DFT results

Compound & Space group & Method & Result \\
\hline
CuAl3As2Se2 & P-4m2 & DFT (r2SCAN) & single-axis rms displacement u_rms (Cu, 298 K) 0.131 Å; single-axis rms displacement u_rms (Al, 298 K) 0.094 Å; single-axis rms displacement u_rms (As, 298 K) 0.087 Å; single-axis rms displacement u_rms (Se, 298 K) 0.095 Å \\
cesium neodymium mercury selenide (CsNdHgSe3) & Cmcm & r²SCAN+rVV10 & single-axis rms displacement u_rms (Cs, 298 K) 0.157 Å; single-axis rms displacement u_rms (Nd, 298 K) 0.110 Å; single-axis rms displacement u_rms (Hg, 298 K) 0.142 Å; single-axis rms displacement u_rms (Se, 298 K) 0.114 Å \\
Sr2Ca2SbAsO & I4mm & r²SCAN+rVV10 & single-axis rms displacement u_rms (Sr, 298 K) 0.103 Å; single-axis rms displacement u_rms (Ca, 298 K) 0.091 Å; single-axis rms displacement u_rms (Sb, 298 K) 0.085 Å; single-axis rms displacement u_rms (As, 298 K) 0.092 Å; single-axis rms displacement u_rms (O, 298 K) 0.095 Å \\
zinc molybdenum nitride (Zn3MoN4) & Pmn21 & DFT (r2SCAN) & single-axis rms displacement u_rms (Zn, 298 K) 0.079 Å; single-axis rms displacement u_rms (Mo, 298 K) 0.058 Å; single-axis rms displacement u_rms (N, 298 K) 0.074 Å \\